Simulation summary

- LiGaS2 [R3m], neutral Ga vacancy, 28-atom cell: GGA-PBE (remark: doubtful: the moment doesn't fit the electron count, so bands are partly filled on this k-mesh) net μ_spin per cell 1.224 Bohr magnetons, highest spin moment of any atom 0.513 Bohr magnetons
- ε-InSe [P-6m2], neutral In-on-Se antisite (site 1 of 2), under -2% of biaxial strain in the (0001) plane, 32-atom cell: PBE+D3(BJ) (remark: doubtful: the moment doesn't fit the electron count, so bands are partly filled on this k-mesh) net μ_spin per cell 0.556 Bohr magnetons, highest spin moment of any atom 0.042 Bohr magnetons
- TaNbV2O10 [Pm], neutral V vacancy (8-fold site), 28-atom cell: GGA-PBE (remark: doubtful: the moment doesn't fit the electron count, so bands are partly filled on this k-mesh) net μ_spin per cell 1.877 Bohr magnetons, highest spin moment of any atom 0.619 Bohr magnetons
- MgNiTi2O6 [R3], neutral Mg vacancy, 40-atom cell: GGA-PBEsol net μ_spin per cell 6.001 Bohr magnetons, highest spin moment of any atom 1.374 Bohr magnetons
- Al3PAs2 [Cc], neutral Al vacancy (VAl) (site 2 of 3), 36-atom cell: GGA-PBE (remark: doubtful: the moment doesn't fit the electron count, so bands are partly filled on this k-mesh) net μ_spin per cell 1.308 Bohr magnetons, highest spin moment of any atom 0.116 Bohr magnetons
- Cd2Mn3Te5 [Cm], Cr replacing Mn (CrMn) (site 3 of 3), 1 in 9: GGA-PBEsol (remark: not the ground state) net μ_spin per cell 43.99 Bohr magnetons, highest spin moment of any atom 4.295 Bohr magnetons
- Mg3Al2O6 [R3m], neutral Al vacancy (VAl) (6-fold site), 44-atom cell: RPBE net μ_spin per cell 3 Bohr magnetons, highest spin moment of any atom 0.510 Bohr magnetons
- ScAlN2 [Cm], Mg replacing Sc (MgSc) (site 3 of 3), 1 in 6: r²SCAN net μ_spin per cell 0.998 Bohr magnetons, highest spin moment of any atom 0.352 Bohr magnetons
- GaAlAsSb [R3m], neutral interstitial As (As_i), 28-atom cell: PW91 (remark: doubtful: the moment doesn't fit the electron count, so bands are partly filled on this k-mesh) net μ_spin per cell 0.850 Bohr magnetons, highest spin moment of any atom 0.149 Bohr magnetons
- Sc3InN4 [Pmmm], neutral interstitial Li atom (Li_i), 32-atom cell: LDA (remark: doubtful) net μ_spin per cell 0.083 Bohr magnetons, highest spin moment of any atom 0.004 Bohr magnetons
- PtCoO2 [R-3m], Cu substituting for Co, 14.3% Cu: GGA-PBE (remark: doubtful) net μ_spin per cell 1.651 Bohr magnetons
- LaCrAsS [P4/nmm], neutral As-on-Cr antisite (AsCr), 32-atom cell: HSE net μ_spin per cell 5.356 Bohr magnetons, highest spin moment of any atom 3.438 Bohr magnetons
- Al3P2As [P1], neutral P vacancy (VP) (site 4 of 4), 24-atom cell: WC (remark: doubtful) net μ_spin per cell 0.264 Bohr magnetons, highest spin moment of any atom 0.017 Bohr magnetons
- K2Te [Immm], Bi replacing Te (BiTe), under +1% of biaxial strain in the (110) plane, 1 in 8: LAK net μ_spin per cell 1 Bohr magnetons, highest spin moment of any atom 0.494 Bohr magnetons
- Al4As3P [P-43m], neutral interstitial As (As_i), 64-atom cell: WC net μ_spin per cell 1 Bohr magnetons, highest spin moment of any atom 0.511 Bohr magnetons
- Hf3S5Se [P3m1], neutral Se vacancy (VSe), 36-atom cell: r2SCAN+D3(BJ) (remark: doubtful: the moment doesn't fit the electron count, so bands are partly filled on this k-mesh) net μ_spin per cell 1.826 Bohr magnetons, highest spin moment of any atom 0.276 Bohr magnetons
- galena (PbS) [Fm-3m], neutral S-on-Pb antisite (SPb), 32-atom cell: GGA-PBEsol net μ_spin per cell 2 Bohr magnetons, highest spin moment of any atom 0.533 Bohr magnetons
- InGa3AlN5 [Cm], neutral Ga vacancy (VGa) (site 1 of 3), 30-atom cell: GGA-PBE net μ_spin per cell 3.001 Bohr magnetons, highest spin moment of any atom 0.432 Bohr magnetons
- Li3Sb [Fm-3m], neutral Sb vacancy (VSb), 32-atom cell: PW91 (remark: doubtful: the moment doesn't fit the electron count, so bands are partly filled on this k-mesh) net μ_spin per cell 0.845 Bohr magnetons, highest spin moment of any atom 0.006 Bohr magnetons
- InGa3AlP5 [R3m], neutral Ga vacancy (site 1 of 3), 40-atom cell: r2SCAN+D3(BJ)-ATM (remark: doubtful: the moment doesn't fit the electron count, so bands are partly filled on this k-mesh) net μ_spin per cell 1.194 Bohr magnetons, highest spin moment of any atom 0.337 Bohr magnetons
- Ti3N2O3 [Cm], Nb replacing Ti (NbTi) (site 5 of 6), 16.7% Nb: TPSS (remark: doubtful) net μ_spin per cell 0.356 Bohr magnetons, highest spin moment of any atom 0.100 Bohr magnetons
- Rb4Pd3Ni3S8 [C2], Ga replacing Ni (GaNi) (site 3 of 3), 1 in 6: r²SCAN net μ_spin per cell 1 Bohr magnetons, highest spin moment of any atom 0.782 Bohr magnetons
- Ba2ZrTiO6 [Fm-3m], neutral Zr interstitial, 30-atom cell: r²SCAN (remark: doubtful) net μ_spin per cell 1.992 Bohr magnetons
- HfSiC2 [P3m1], neutral Si vacancy (VSi) (site 2 of 3), 36-atom cell: GGA-PBEsol net μ_spin per cell 0.043 Bohr magnetons, highest spin moment of any atom 0.004 Bohr magnetons
- Ge3Si3N8 [C2], Al replacing Ge (AlGe) (site 1 of 2), 1 in 6: GGA-PBEsol (remark: doubtful) net μ_spin per cell 0.399 Bohr magnetons, highest spin moment of any atom 0.074 Bohr magnetons
- Ba4ICl7 [Pm], neutral interstitial H atom (H_i), 24-atom cell: PBEsol+D3(BJ) net μ_spin per cell 1 Bohr magnetons
- Mg3ZnO4 [Cmmm], neutral Zn vacancy, under -1% of biaxial strain in the (001) plane ({110} on the underlying cubic axes), 32-atom cell: GGA-PBEsol net μ_spin per cell 1.997 Bohr magnetons, highest spin moment of any atom 0.182 Bohr magnetons
- YAl3In2N6 [P3m1], O substituting for N (site 1 of 6), 1 in 24: r2SCAN+D3(BJ)-ATM (remark: doubtful) net μ_spin per cell 0.000 Bohr magnetons, highest spin moment of any atom 0.000 Bohr magnetons
- KNaBr2F8 [I422], neutral Br vacancy (VBr), 24-atom cell: GGA-PBE net μ_spin per cell 1.001 Bohr magnetons, highest spin moment of any atom 0.399 Bohr magnetons
- spinel Mg2SiO4, Al replacing Si (AlSi), 1 in 8: LDA net μ_spin per cell 1 Bohr magnetons, highest spin moment of any atom 0.084 Bohr magnetons
- α-Si3N4 [P31c], neutral N vacancy (VN) (site 1 of 4), 28-atom cell: PBE+D3(BJ) net μ_spin per cell 0.999 Bohr magnetons, highest spin moment of any atom 0.203 Bohr magnetons
- Ge2Si3C5 [R3m], neutral Si vacancy (VSi) (site 1 of 3), 40-atom cell: GGA-PBE (remark: doubtful) net μ_spin per cell 0.254 Bohr magnetons, highest spin moment of any atom 0.486 Bohr magnetons